Compound  Space group  System  Method  Remark  Computed E_g [eV]
ordered Cs1.5Na1.5P  No. 166  -  SCAN0  -  1.66
TlGeP  No. 156  -  WC  -  0.00
SrScZn4 intermetallic  No. 47  fixed CaScZn4 cell  PBEsol+SOC  -  0.00
Mo4C3 (molybdenum carbide)  No. 65  -  HSE06  -  0.00
Ba2LaRuO6 (barium lanthanum ruthenium oxide)  No. 148  uniaxially strained by +1% along [0001]  PBEsol+DMFT  not the ground state  1.36
Ba2Ta2O7  Imma  on the lattice of Ba2Bi2O7  PBEsol  -  2.84
SrRhF6 (strontium rhodium fluoride)  No. 148  -  HSE06  doubtful: it relaxed to a cell whose proportions differ from the given one's by over 8%  2.29
Sr4OSe3  No. 166  -  GW (G0W0@r2SCAN)  -  3.58
Hf2WAl3 intermetallic  No. 166  uniaxial strain ∥ [0001]: +3%, transverse dimensions constant  SG4  -  0.00
Ca2SnSe3 (calcium tin selenide)  No. 164  fixed Ca2SnS3 cell  WC  -  1.03
PtTeS  No. 156  -  HSEsol  -  0.00
Ga4NP3  P3m1  -  B1WC  doubtful: the k-mesh, or the interpolation on it, may be too coarse  0.37